Formula  Space group  Case  Functional  Remark  Result
boron nitride  F$\bar{4}$3m  $\mathrm{Sb_{B}}$ defect  HSE06 hybrid DFT  a further charge may be stable  most positive thermodynamically stable charge state 2 e; lower end of the stable charge-state range 0.00 e
sinoite (disilicon dinitride oxide)  -  $\mathrm{S_{N}}$ defect  HSE06 hybrid DFT  a further charge may be stable; this method missed its lab check  most positive thermodynamically stable charge state 1 e; lower end of the stable charge-state range -3 e
tetragonal perovskite barium metatitanate  -  $\mathrm{Fe_{Ti}}$ defect  r2SCAN with HSE06 band edges  the perfect host is probably unstable at 0 K; a further charge may be stable; this method missed its lab check  most positive thermodynamically stable charge state 1 e; lower end of the stable charge-state range -2 e
ordered Mg$_{0.5}$Zn$_{0.5}$O  Pmc2$_1$  $\mathrm{Hf_{Zn}}$ defect, alloy with an ordered atomic arrangement  r2SCAN with HSE06 band edges  a further charge may be stable  most positive thermodynamically stable charge state 2 e; lower end of the stable charge-state range 1 e
MgO  Fm-3m  Pt on Mg's site  DD-RSH-CAM  -  most positive thermodynamically stable charge state 2 e; lower end of the stable charge-state range -2 e
alpha-germanium(II) selenide  Pnma  $\mathrm{Cu_{Ge}}$ defect  HSE06 hybrid DFT  this method missed its lab check  most positive thermodynamically stable charge state 0.00 e; lower end of the stable charge-state range -1 e
hafnium(IV) oxide  Pca2$_1$  $\mathrm{Na_{Hf}}$ defect  r2SCAN with HSE06 band edges  a further charge may be stable  most positive thermodynamically stable charge state 0.00 e; lower end of the stable charge-state range -3 e
α-molybdenum(IV) telluride  -  $\mathrm{Ru_{Mo}}$ defect  r2SCAN+rVV10 with HSE06 band edges  a charge may not be stable  most positive thermodynamically stable charge state 2 e
low quartz (silicon(IV) oxide)  -  $\mathrm{Cr_{i}}$ defect  HSE06 hybrid DFT  a lower state may be missing; the carriers may be the host's own; a charge may not be stable; this method missed its lab check  most positive thermodynamically stable charge state 3 e
wurtzite CdS  P63mc  interstitial Co  DD-RSH-CAM  a lower state may be missing; a further charge may be stable; this method missed its lab check  most positive thermodynamically stable charge state 2 e; lower end of the stable charge-state range 0.00 e
cubic strontium titanium trioxide  Pm$\bar{3}$m  $\mathrm{Cl_{O}}$ defect  HSE06 hybrid DFT  a further charge may be stable; this method missed its lab check  most positive thermodynamically stable charge state 1 e; lower end of the stable charge-state range 0.00 e
trigonal lithium metaniobate  -  $\mathrm{Y_{Nb}}$ defect  r2SCAN with HSE06 band edges  -  most positive thermodynamically stable charge state 4 e; lower end of the stable charge-state range -2 e